{"formula": "AuCoLa2C", "sg": "P4/mmm", "xc": "r2SCAN+rVV10", "remark": "doubtful: the average over energy may be far from the value at the Fermi level itself, and can even change the other way", "DOS within ~0.2 eV of E_F [states/eV per atom]": 0.518}
{"formula": "MnUBa2S6", "sg": "Fm-3m", "case": "+1.5% [110] uniaxial strain, lateral dimensions fixed", "xc": "HSE06 hybrid DFT", "maximum site-projected spin moment [μB]": 4.242}